[r2SCAN] La3Zn4In4 [Immm]: states at the Fermi level per eV per atom of its element (La 5d) = 0.99, states at the Fermi level per eV per atom of its element (La 4f) = 0.072, states at the Fermi level per eV per atom of its element (Zn 3d) = 0.011, states at the Fermi level per eV per atom of its element (In 5s) = 0.037, states at the Fermi level per eV per atom of its element (In 5p) = 0.30
[HSE06] Hf3Sn2S8 [C2/m]: calculated band gap = 1.28 eV
[r2SCAN] PdPt12Cu3 [P4/mmm]: unscreened plasma energy of free electrons = 5.78 eV, least unscreened plasma energy over polarisations = 5.56 eV, plasmonic quality −ε1/ε2 at 633 nm = 0.92, sunlight absorbed by an opaque piece = 22 %, daylight through a 10 nm film = 19 %, width of hyperbolic range = 0.00 eV
[r²SCAN+U] NiZrTeO6 [P-31c]: gap slope with pressure = 26.4 meV/GPa, calculated gap slope with log volume = -3.45 eV, calculated least direct gap slope with log volume = -3.65 eV, log moment slope with log volume = 0.00, hydrostatic bulk modulus = 130 GPa
[r²SCAN+rVV10] C9H19O5P [P-1]: nearest neighbours (H–O) = 0.97 Å, nearest neighbours (C–H) = 1.09 Å, nearest neighbours (C–O) = 1.42 Å, nearest neighbours (P–O) = 1.51 Å
[r²SCAN+U] MnRhO4 [I41md]: absorption of a small sphere in water (400 to 700 nm) = 11 μm²/μm³, absorption of a small sphere in water (700 to 1350 nm) = 6.0 μm²/μm³
[r²SCAN+rVV10 shifted to the HSE06 gap] C20H24CuN18O8 [P-1]: refractive index at long wavelengths = 1.67, electronic permittivity = 2.77, refractive index at 589 nm = 1.69, birefringence at long wavelengths = 0.128, birefringence at 589 nm = 0.136, Abbe number = 45
[r2SCAN] Cu4O(AsO4)2 [P-1]: net moment = 0.00 μB per atom